Calculated properties

| crystal | space group | case | functional | remark | result |
|---|---|---|---|---|---|
| Al on Ni's site in amorphous Ni55W45 | - | mean over sites | DFT (r2SCAN) | not checked against measurements; a learned potential made the glass | substitution energy (against bulk Al and bulk Ni) -0.70 eV |
| amorphous SiO2 surface with 4.1 OH groups per nm² | - | band of the torsion of OH bonded to Si (one mode per cell) at the reacting site after the step O-H* + Si(nPr)(OMe)3 → O-Si(nPr)(OMe)2* + MeOH, computational cell 1.5 nm² in area | r2SCAN+rVV10 | one small patch, and a learned potential made the glass; the product may have lower forms; less sure, as it couples to atoms that were held | share of the named motion in the band 52 % |
| anatase TiO2 | I41/amd | Ge on Ti's site | DFT (r2SCAN) | - | Bader charge of the Ge atom (defect charge +2) 2.60 e; Bader charge of the Ge atom (defect charge 0) 2.60 e |
| BCl* + H* → HCl* + B* on W(110) | - | - | rev-vdW-DF2 | this method missed its lab check; the path may rise further; only an estimate, as no saddle converged; the top lies below the separated reactants or products | activation barrier from the separately adsorbed reactants 0.21 eV |
| SiH2I adsorbed on Si/Ti-terminated Ti5Si3(0001) | - | - | optB88-vdW//rev-vdW-DF2 | the same calculation in rev-vdW-DF2 missed its lab check; the program warned about an electronic state | formation energy (against SiH4(g), HI(g) and H2(g)) -3.20 eV |
| chlorine at the Σ3 (112)[1-10] symmetric tilt grain boundary in fcc iridium | - | replacing iridium 0.4 Å from the grain-boundary plane, one solute atom for every 0.72 nm² | DFT (r2SCAN) | this method missed its lab check | segregation energy from a substitutional site in bulk Ir (negative if bound) -1.40 eV |
| wurtzite GaN with Ca on 8.33% of the cation sites and Hf on 8.33% of the cation sites | - | (0001) film at +2% biaxial strain, one quasi-random Ga40Ca4Hf4N48 cell | r2SCAN+rVV10 | - | density 6.078 g/cm³; effective polar phonon frequency (perpendicular to c) 497 cm-1; effective polar phonon frequency (along c) 456 cm-1 |
| the gas-phase dissociative electron attachment e⁻ + BMeI → BI + CH3⁻ | - | - | CCSD(T)//ωB97X-D3(BJ) | not checked against measurements | thermochemical threshold energy at 0 K 2.78 eV |
| amorphous HfO2 with 6.7 OH per nm² | - | phenylphosphonic acid adsorbed, 1.19 nm² cell, gas at 10 Pa | transition-state theory on optB88-vdW//r2SCAN+rVV10 | not checked against measurements; one patch of a glass that a learned potential made | log10 of the equilibrium fractional coverage by the intact molecule, ignoring reactions (250 °C) 0.0 |
| 4-layer stack of MoSi2N4 in AbBcBbA BcCaCcB AbBcBbA BcCaCcB stacking | - | site order: bottom to top, uppercase = anion | rev-vdW-DF2 with spin-orbit coupling | not checked against measurements | mean electrostatic potential at layer 2's atoms minus layer 1's (from the bottom) 133.9 mV; mean electrostatic potential at layer 3's atoms minus layer 2's (from the bottom) -130.9 mV; mean electrostatic potential at layer 4's atoms minus layer 3's (from the bottom) 129.6 mV |
| gas-phase protolysis Al(CH3CH(CH3)O)(CH3)2 + HCl → Al(CH3)2Cl + CH3CH(CH3)OH | - | - | ωB97X-D3(BJ) | - | reaction entropy at 298 K and 1 bar 20.0 J/(mol K); zero-point contribution to the reaction enthalpy 11.0 kJ/mol |
| bare MgO (100) substrate | - | surface Mg atom (bonded to 5 O, and to O of the adsorbate; 0.1 Å above the adsorbate-free surface's top heavy atom; one of 2 alike) beside intact adsorbed acetylacetone (enol), surface concentration Γ = 0.71 nm⁻² | PBEsol ΔSCF on r2SCAN+rVV10 geometries | at best metastable, as a reacted form is lower | core-level Mg 2p3/2 binding-energy shift (relative to the substrate's own line) 0.59 eV |
| thermal ALD of Al3Ta on Al-terminated Al3Ta(110) from TaBr5, then Al(C2H5)3 | - | doses: 10 Pa for 2 s then 100 Pa for 10 s, with 5 s purges | a mean-field microkinetic model on optB88-vdW//rev-vdW-DF2 (worse than guessing on published processes) | this model missed its lab check; saturation is unsure, as dense layers rebuild the surface; growth; the co-reactant alone keeps depositing its own metal; the outcome rests on a by-product's vapour pressure, which is very unsure | net Al growth per cycle (200 °C) 31 atoms/nm²; net Ta growth per cycle (200 °C) 7.4 atoms/nm² |
| Pb3La5As | P6_3/mcm, #193 | at the r2SCAN equilibrium geometry | DFT (PBEsol) | its Fermi surface is small, so slight doping could change this greatly | mean Fermi velocity 1.83 ×10⁵ m/s |
| layered hexagonal (held flat) AlN with Y on 16.7% of the cation sites | - | clamped to the wurtzite phase's (0001) plane at +1% biaxial strain, one quasi-random Al40Y8N48 cell | r2SCAN+rVV10 | - | volume per cation site 21.10 Å³; c/a ratio 1.412; mean in-plane stress (positive if tensile) -19.6 GPa |
| gas-phase ion-pair formation e⁻ + LaEtCl2 → LaCl2⁺ + C2H5⁻ + e⁻ | - | - | PBE0-D3(BJ)//ωB97X-D3(BJ) | not checked against measurements | thermochemical threshold energy at 0 K 8.96 eV |
| the reaction CH2NC* → CH2* + CN* on Co/Si-terminated CoSi(100) | - | - | RPBE//rev-vdW-DF2 | not checked against measurements | reaction energy (each species adsorbed separately) -0.04 eV |
| gas-phase reaction SnH3Et → SnH2Et + H | - | - | r2SCAN-D4//PBE0-D3(BJ) | - | bond dissociation enthalpy at 298 K 305.8 kJ/mol |
| an adlayer of HCOO on Mo(111) | - | 1.2 nm² cell | optB88-vdW//rev-vdW-DF2 | the surface itself rearranges | mean formation energy per adsorbate (11.6 per nm², against H2O(g), CH4(g) and H2(g)) 0.81 eV |
| NiAl | Pm-3m | free-standing 0.72 nm thick (100) film, 5 atomic layers, both faces Al-terminated, with 6.1 H atoms/nm² adsorbed in an ordered layer on the top face | RPBE on rescaled r2SCAN geometries | not checked against measurements | adsorption energy per H atom (against ½ H2, negative if bound, without zero-point energy) -0.40 eV |
| polar orthorhombic (Pca21) HfO2 with La on 6.25% of the cation sites, compensating vacancies on 1.56% of the O sites and uncompensated vacancies on 1.56% of the O sites | - | stress-free, one quasi-random Hf30La2O62 cell | r2SCAN+rVV10 | - | mean Bader charge of La 2.04 e; mean Bader charge of Hf 2.69 e; mean Bader charge of O -1.37 e |
| gaseous CuF(dmap) | - | name: (1-dimethylamino-2-propoxo)fluorocopper | ωB97X-D3(BJ) | - | zero-point energy 4.795 eV |
| the transition state in the aqueous cleavage of the Hf-O bond of Hf(OH)3-OY(OH)2(H2O) (a cluster model of doped or mixed HfO2) by water | - | 3 further explicit waters, in pure water, hydrolysis; at this point: Hf-O breaks | ωB97M-V/SMD//B3LYP-D4 | - | Hf-O Wiberg bond order (bond to the leaving group) 0.06; intrinsic atomic orbital charge on the central Hf 1.76 e; intrinsic atomic orbital charge on the leaving O -0.87 e |
| melt-quenched amorphous InGaZnO4 (quench rate 270 K/ps) | - | O atom (bonded to 1 In and 2 Ga; 3.90 Å from the defect) at interstitial H (charge +1; as a hydroxyl; nearest metals Ga at 2.5 Å, Zn at 2.5 Å, Ga at 2.7 Å, Ga at 3.4 Å and In at 3.4 Å) | DFT (r2SCAN) | not checked against measurements; a learned potential made the glass; without the cell's charged background, about 0.2 eV higher per unit of positive charge; with the core hole its sign may differ | initial-state O 1s binding-energy shift (relative to its element's mean in the defect-free film) 0.21 eV; initial-state O 1s binding-energy shift (relative to the same atom without the defect) 0.18 eV |
| CsCl-type AlIr | - | - | RPBE//rev-vdW-DF2 | - | harmonic enthalpy of formation at 298 K -0.916 eV/atom |
| defect complex of an oxygen vacancy and an added hydrogen atom near the a-Al2O3/a-In3GaZn2O8 heterointerface | - | 0.4 Å deep in a-Al2O3, measured from interface 2 | TASK | one site in one model; shallow levels aren't counted; the passivant doesn't stay bonded at the defect; a nearby site is lower; a lower state of another sort isn't counted; includes a wider rearrangement of the stack; its depth differs with its charge | stable charge with the Fermi level at the VBM of amorphous In3GaZn2O8 3 e; stable charge with the Fermi level at the CBM of amorphous In3GaZn2O8 1 e |
| rutile TiO2 with 2 Ga for Ti and 1 O vacancy in 8 formula units | - | lowest arrangement found, (110) film clamped to the lattice of MoO2, space group P1 | r2SCAN+rVV10 | not checked against measurements; for one orientation of the dopants | strain energy relative to the stress-free cell 192.6 meV per formula unit; mean in-plane stress (positive if tensile) -6.1 GPa; strain imposed on the film's plane through the basal lattice constant (positive if tensile) 5.84 %; strain imposed on the film's plane through lattice constant c (positive if tensile) -6.49 % |
| GaN in the flat-layer P6_3/mmc-type hexagonal structure (planarity imposed), 8.33% of cation sites occupied by B | - | -1% biaxial strain relative to the wurtzite phase's (0001) plane, one Ga44B4N48 SQS cell | DFT-LDA | not checked against measurements | energy relative to the wurtzite film 536.0 meV per formula unit |
| CH3CHCH2/C49-TiSi2(021) (Si-terminated, a < c < b) | - | - | rev-vdW-DF2 | - | shortest bond from adsorbate C to surface Si 1.96 Å; longest C-H bond length within the adsorbate 1.12 Å; longest C-C bond length within the adsorbate 1.56 Å |
| ScAl3 | Pm-3m, #221 | freestanding (111) thin film (t = 3.07 nm), 13 atomic layers thick, top surface covered by an ordered nitrogen overlayer at 3.5 atoms nm⁻², T = 300 K, current ∥ [1-21] | RPBE on rescaled r2SCAN geometries | not checked against measurements | ballistic conductance per width 13.6 G₀/nm; ballistic conductance per cross-sectional area 0.341 ×10¹⁵ S/m²; ratio to the bulk's ballistic conductance per area 0.612; ratio to the bulk's conductivity (at the same constant relaxation time) 0.427; ratio to the clean film's ballistic conductance (along the same crystal direction) 0.933 |
| (La, P) co-doped rutile TiO2 with 1 La and 1 P on Ti sites in 8 formula units | - | configuration: lowest energy found, geometry: stress-free, space group: P1, axes: ideal rutile with a ≤ b, single domain, 0 K, fixed strain | DFT-LDA | the same calculation in r2SCAN+rVV10 missed its lab check; the rutile cell is partly reconstructed; undoped rutile TiO2 comes out much too soft | permittivity between fields of ±1 MV/cm (along c) 26.0; polarization induced by 1 MV/cm (along c, in the stiffer sense) 2.21 μC/cm²; energy density stored at 1 MV/cm (along c, in the stiffer sense) 1.11 J/cm³; polarization induced by 1 MV/cm (along c, in the softer sense) 2.22 μC/cm²; energy density stored at 1 MV/cm (along c, in the softer sense) 1.11 J/cm³ |
| pair of neutral Xe and W atoms in vacuum | - | lowest potential curve found, separated-atom asymptote set to zero | scalar-relativistic CCSD(T) | not checked against measurements | interaction energy (0.6 Å apart) 2333.7 eV; interaction energy (0.7 Å apart) 1343.7 eV; interaction energy (0.8 Å apart) 800.4 eV; interaction energy (0.9 Å apart) 499.6 eV; interaction energy (1 Å apart) 322.4 eV; interaction energy (1.1 Å apart) 211.9 eV |